Simulation summary

| Formula | System | Functional | Result |
|---|---|---|---|
| product complex (PC) for the ligand exchange WCl₆(g) + AlH(CH₃)₂(g) → WHCl₅(g) + Al(CH₃)₂Cl(g) | spin-zero state | ωB97X-D3(BJ) | distance between the Al and Cl atoms that become bonded in the reaction 2.18 Å; Al-Cl MBO (bond formed on reaction) 0.91 |
| gaseous AlCl(SH)⁻ | singlet, anion of: chloro(sulfanyl)aluminium | ωB97X-D3(BJ) | Al–Cl interatomic distance 2.271 Å; Al–S interatomic distance 2.323 Å; Cl–Al–S angle 94 ° |
| transition state for the gas-phase ligand-exchange reaction SiHCl₃ + Al(C₂H₅)₃ → SiHCl₂CH₂CH₃ + Al(C₂H₅)₂Cl | on the singlet potential energy surface | ωB97X-D3(BJ) | length of the developing aluminum–chlorine bond 2.26 Å; Mayer bond order of the incipient Al···Cl bond 0.65 |
| gaseous AlCl2(NHtBu) | name: (tert-butylamido)dichloroaluminium | ωB97X-D3(BJ) | distance from central Al to ligand Cl 2.088 Å; Al–N interatomic distance 1.750 Å; Cl–Al–Cl valence angle 117 °; smallest angle between Al–Cl and Al–N bonds at the same Al atom 116 °; max. bond angle Cl-Al-N 127 ° |